non-crystalline Al2O3 carrying 7.2 fluorine atoms per nm² of surface, F atom (bonded to Xe) of intact adsorbed XeF2, coverage = 0.90/nm2 / r2SCAN ΔSCF on r2SCAN+rVV10 geometries (remark: not checked against measurements; one small patch, and a learned potential made the glass; the surface is metastable, as it has a lower form; at best metastable, as a reacted form is lower; less sure, as electrons probably drifted into a level that the hole pulls down) / F 1s CLS vs. Xe-bonded F in gas-phase XeF2: 0.81 eV / electronic relaxation part of the fluorine 1s XPS shift, referenced to F attached to Xe in XeF2 vapour: -1.55 eV
monoclinic HfO2 [P2_1/c], fluorine–fluorine complex (F_i–F_i), charge -2, atom: F with 3 Hf at 2.14 to 2.47 Å and 6 O at 2.25 to 2.60 Å, part of the defect / HSE06 ΔSCF on r2SCAN geometries (remark: such values missed their lab check, which had only other elements) / ΔE_B(F 1s) relative to F_O (q = +1): -2.32 eV